Calculated properties

Task: estimate the RPBE result for a single Ru adatom on Co(0001) under 1.5% of biaxial tension.
Answer: minimum adatom–Co distance at the TS of the lowest-barrier hop 2.32 Å, height above the topmost atom of the clean surface at the saddle point of the lowest-barrier hop 1.80 Å, Bader charge at the saddle point of the lowest-barrier hop -0.14 e and abs(m$_s$) of the adatom from Hirshfeld partitioning, saddle point of the lowest-barrier hop 2.08 μ_B